A (010) slab of In5As2Sb3 (Cm) (9.0 Å film) was studied in r2SCAN, where its surface energy per unit area equals 0.45 J m-2.
Within r2SCAN, RuRhFe2P4 (Pm) is found to have a volume per atom of 12.4 Å3/atom.
Ti2Pt3S5Se5 (Cm) was studied in HISS, where its calculated direct band gap equals 1.160 eV.
Within PBEsol, Mg4Zn4SeTe7 (Pmm2) (remark: doubtful) is found to have a relative permittivity εr (electronic contribution, averaged over directions) of 7.090 and a zero-frequency electronic refractive index (directional average) of 2.663.